DFT results

DFT-r2SCAN gives ZrMg₂ (space group P3̄m1) a net moment of 0.00 μB per atom.
DFT-r2SCAN gives Na2ZnSe2 (space group I-42d) a net moment of 0.00 μB per atom.
DFT-r2SCAN predicts that Ca₅As₃O₁₂F (space group P1̄) has a net moment of 0.00 μB per atom.
DFT-r2SCAN predicts that AlCu₂Ni₂ (space group I4/mmm) has a net moment of 0.00 μB per atom.
r2SCAN+rVV10 gives PtSrN (space group P4₂/mmc) a net moment of 0.00 μB per atom.
r2SCAN+rVV10 gives PrNaCl₄ (space group P3) (remark: 4f moments left out) a net moment of 0.00 μB per atom.
DFT-r2SCAN gives BaTl₄S₃ (space group I4/mcm) a net moment of 0.00 μB per atom.
DFT-r2SCAN predicts that PaLa₂KO₆ (space group P3̄m1) has a net moment of 0.00 μB per atom.
r2SCAN+rVV10 gives HfCs₂P₂ (space group Ibam) a net moment of 0.00 μB per atom.
r2SCAN+rVV10 predicts that Co₂Ge₃Te₃ (space group R3̄) has a net moment of 0.00 μB per atom.
rev-vdW-DF2 gives BiSrI (space group P4/nmm) a net moment of 0.00 μB per atom.
r2SCAN+D3 gives OsBaN (space group P4/mmm) (remark: the magnetic order is undecided) a net moment of 0.00 μB per atom.
r2SCAN+rVV10 gives SrIBr (space group Pnma) a net moment of 0.00 μB per atom.
DFT-r2SCAN gives Al₂Zn₃Hg (space group P6₃/mmc) a net moment of 0.00 μB per atom.
DFT-r2SCAN predicts that CuNaGe₄Te₅ (space group I4̄) has a net moment of 0.00 μB per atom.
r2SCAN+rVV10 predicts that GeF₃ (space group R3̄) has a net moment of 0.00 μB per atom.
r2SCAN+D4 gives CdCuSeI (space group P3̄m1) a net moment of 0.00 μB per atom.
DFT-r2SCAN gives WLi₃O₄ (space group P1̄) a net moment of 0.00 μB per atom.
DFT-r2SCAN predicts that LaB2N2 (space group Cmmm) has a net moment of 0.00 μB per atom.
r2SCAN+U gives CuCrF6 (space group R-3) a net moment of 0.12 μB per atom.
optB86b-vdW predicts that C₂Cl₆ (space group R3̄) has a net moment of 0.00 μB per atom.
DFT-r2SCAN predicts that TcThCaH₆ (space group F4̄3m) (remark: the magnetic order is undecided) has a net moment of 0.05 μB per atom.
r2SCAN+rVV10 gives TlSr₄NaN₂ (space group R3̄m) a net moment of 0.00 μB per atom.
DFT-PBE predicts that TlCuAc (space group P6̄m2) has a net moment of 0.00 μB per atom.